Calculated properties

amorphous phase of InGaZnO4 (3 K/ps quench), O atom (bonded to 2 In, 1 Ga and 1 Zn; 3.03 Å from the defect) at an O vacancy holding two H (charge +2; as one H on metal and a hydroxyl; the missing O was bonded to 2 In and 1 Ga; nearest metals Ga at 1.9 Å, In at 2.0 Å, In at 2.3 Å, Ga at 3.3 Å and Zn at 3.6 Å); HSE06 on r2SCAN geometries (remark: such values missed their lab check; a learned potential made the glass; the sign means little, as η is near 1); ¹⁷O quadrupole coupling constant (C_Q) -2.64 MHz
amorphous phase of In-Ga-Zn-O with 10:1:1 cation stoichiometry, O atom (bonded to 4 In at 2.09 to 2.29 Å), melt-quench model no. 4, without defects; HSE06 on r2SCAN geometries (remark: such values missed their lab check; a learned potential made the glass); ¹⁷O quadrupole coupling constant (C_Q) 2.33 MHz
amorphous phase of In-Ga-Zn-O with 2:1:1 cation stoichiometry, O atom (bonded to 3 Ga; 3.30 Å from the defect) at an O vacancy holding one H (charge -1; as H on metal; the missing O was bonded to 1 Ga and 2 Zn; nearest metals Zn at 1.6 Å, Ga at 1.6 Å, Zn at 2.2 Å, Zn at 2.6 Å and In at 3.3 Å); r2SCAN meta-GGA (remark: such values missed their lab check; a learned potential made the glass; the structure isn't a minimum in HSE06; it may ionize in a larger cell; metals trap two of the electrons, and in HSE06 such forms are almost never as stable as charge +1); ¹⁷O quadrupole coupling constant (C_Q) 4.36 MHz; quadrupole asymmetry parameter η 0.58
indium zinc oxide (amorphous, 1 In per 1 Zn), O atom (bonded to 4 In; 3.81 Å from the defect) at an O vacancy holding one H (charge +1; as H on metal; the missing O was bonded to 3 In and 1 Zn; nearest metals Zn at 2.0 Å, In at 2.2 Å, In at 2.2 Å, In at 2.7 Å and Zn at 3.3 Å); r2SCAN meta-GGA (remark: such values missed their lab check; a learned potential made the glass); ¹⁷O quadrupole coupling constant (C_Q) -1.62 MHz; quadrupole asymmetry parameter η 0.19